Computed values

[SevenNet-0 (machine-learned potential)] LaAu2InO4 (P-3m1, #164): volume = 17.7 Å³ per atom
[HSE06 hybrid DFT] MnAg2 (P4/nmm, #129), fixed TiAg2 cell: magnetization M = 1.47 Bohr magnetons per atom
[r2SCAN meta-GGA] rhombohedral BaTiO3 (R3m, #160), +1.6% biaxial strain in (11-20), no Poisson relaxation: E_strained − E_unstrained = 5.472 meV atom⁻¹, direction-averaged in-plane stress σ_ip (positive for tension) = 4.005 GPa
[HSE06 hybrid DFT] Sr2Mg3O5 (Immm, #71), uniaxial strain ∥ [001]: +1.6%, transverse dimensions constant: min. optical phonon freq. at Γ (imag. as negative) = -99.90 1/cm
[r2SCAN meta-GGA] CuSc2O (R3m, #160): length of lattice vector a = 3.167 Å, lattice parameter c = 20.11 Å, mass per unit volume = 4.832 g/cc, nearest-neighbor distance averaged over all atoms = 2.366 Å, shortest bond length from Sc to its first coordination sphere = 2.225 Å, first-shell Sc bond distance (max.) = 2.306 Å
[SCAN] WMo2Ta (P4/mmm, #123): density of states within about 0.2 eV of the Fermi energy = 0.439 states/eV per atom, average v_F = 7.682 10⁵ m/s
[rVV10] NbCdI4 (C2/m), on the lattice of VCdI4 (remark: doubtful: the cells may be in different spin or electronic states, so their differences needn't come from the stated change; without LO-TO splitting): highest optical phonon frequency at Γ = 194 1/cm
[DFT-LDA] ordered ScTe0.5S0.5 (P6_3/mmc, #194): volume = 19.5 Å³ per atom
[PET-OMat-S (machine-learned potential)] TaTiSi (P-62m, #189): Hill shear modulus = 95.79 GPa, modulus of elasticity (Hill average) = 242.5 GPa, elastic stiffness constant C11 = 305.0 GPa, elastic stiffness constant C12 = 95.21 GPa, elastic stiffness constant C13 = 130.0 GPa, elastic stiffness constant C33 = 237.1 GPa
[DFT (PBEsol)] Mg6ZnS2Se5 (R3m): volume = 24.5 Å³ per atom
[r2SCAN meta-GGA] Ba2SrTl2AsP3 (Cm, #8): ⟨d⟩ from the Tl site to its 4 NNs = 2.886 Å
[HSE06 hybrid DFT] CaMnSi2O6 (R-3), -1% uniaxial strain along [11-20]: length of lattice vector a = 5.266 Å, lattice parameter c = 16.07 Å, mass per unit volume = 3.216 g/cc, nearest-neighbor distance averaged over all atoms = 1.711 Å, shortest bond length from Ca to its first coordination sphere = 2.353 Å, first-shell Ca bond distance (max.) = 2.365 Å [observed: unstrained CaMnSi2O6 (johannsenite, C2/c): density 3.522 g/cm³ (from X-ray cell)]